Formula  Symmetry  Functional  Band gap with spin-orbit coupling in r2SCAN [eV]
monoclinic CH3NH3SnCl3  Pm  r2SCAN with spin-orbit coupling  2.23
trigonal Mg6Ca2SrN6  P-31m  r2SCAN with spin-orbit coupling  2.62
orthorhombic BiAsO4  Pmn21  r2SCAN with spin-orbit coupling  2.84
monoclinic RbBr3  P21  r2SCAN with spin-orbit coupling  2.29